We ran EAM (force field) on Ni5Cu6 in C2/m, #12 and found that its V/N is 11.4 Å3/atom.
When Au3O2 in R-3m, #166 is calculated with r2SCAN, the lattice constant a is 6.580 Å, the lattice parameter c is 6.602 Å, the density is 12.53 g/cc, the avg. NN distance rNN is 2.025 Å and the Au–neighbour distance averaged over the 2 closest atoms is 2.025 Å.
When the (100) surface of LaPtGa3 in I4mm (10.8 Å film) is calculated with HISS, the workfunction is 4.09 eV.
When a Nb-for-Ti substitution in TiRuAl5 in P4/mmm, #123 (1 in 4) is calculated with HSE06, the mean density of states in a window of roughly ±0.4 eV centred on EF is 0.307 states/eV per atom.
We ran LDA on the (100) CaAl2Te4 surface in I422, #97 (16.0 Å film) and found that its CBM depth below vacuum is 4.22 eV.
When Pt substituting for Ca in CaTi2O4 in Cmcm (1 in 6) is calculated with r2SCAN, the energy of substitution is 5.49 eV.
We ran HSEsol on the (100) perovskite calcium hafnium sulfide surface (10.4 Å film) and found that its calculated min. direct gap is 2.646 eV.
When the (100) TaNbPd surface in P4/nmm, #129 (4.9 Å film) is calculated with WC (remark: doubtful: it includes the strain energy of another functional's geometry), the surface energy is 2.78 J m⁻².
We ran PBEsol+SOC on SrCuCo2F8 in Cmmm, #65 and found that its maximum atom-resolved spin moment is 2.756 Bohr magnetons and its maximum absolute local orbital moment is 0.200 Bohr magnetons.
We ran HSE06 on Hf5ScAu8 in Amm2, #38 and found that its ΔHf is -0.58 eV per atom.
When a (110) film of HfPd2Sn (about 9 Å thick, with Ti for the outermost Hf) is calculated with PBEsol, the avg. NN distance rNN is 2.686 Å, the thickness excluding van der Waals radii is 7.114 Å and the substituent–host NN distance in the slab is 2.608 Å.
We ran PBEsol on the (100) NaAlSe2 surface in I4/mcm, #140 (7.5 Å film) and found that its VBM depth below vacuum is 6.16 eV.
We ran HSE06 on the (100) Cs3AgF4 surface in Immm, #71 (8.1 Å film) and found that its calculated min. direct gap is 3.522 eV.
We ran MACE-MPA-0 (machine-learned potential) on a Mo-for-Ta substitution in Zr2TaWC4 in P2/m, #10 (1 in 4) and found that its energy of substitution is 1.58 eV.
When the (101) Mg4AgGa5 surface in P4/mmm, #123 (8.9 Å film) is calculated with HSE06, the mean density of states in a window of roughly ±0.2 eV centred on EF is 0.358 states/eV per atom.
When a neutral V vacancy (14-fold site) in V3WMn4 in Pmmm (32-atom cell, from the pure elements) is calculated with r2SCAN, the ΔEf is 3.59 eV.